DFT results

r2SCAN meta-GGA run on CVZn (No. 1) finished: net magnetic moment μ = 0.0 μ_B/atom
r2SCAN+U run on B2CoO6Y (No. 5) finished: net magnetic moment μ = 0.0 μ_B/atom
r2SCAN+rVV10 run on SrTe4Y2 (No. 62) finished: net magnetic moment μ = 0.0 μ_B/atom
r2SCAN+rVV10 run on Cr2RuSb6 (P21/c) finished: net magnetic moment μ = 0.0 μ_B/atom
r2SCAN+rVV10 run on F6SbSc (No. 148) finished: net magnetic moment μ = 0.0 μ_B/atom
r2SCAN meta-GGA run on CIr2Mn4Zn2 (No. 123) finished: net magnetic moment μ = 1.5 μ_B/atom
r2SCAN+rVV10 run on As4Cu3W (No. 10) finished: net magnetic moment μ = 0.0 μ_B/atom
r2SCAN meta-GGA run on BaGeO2(SO4) (P-1) finished: net magnetic moment μ = 0.0 μ_B/atom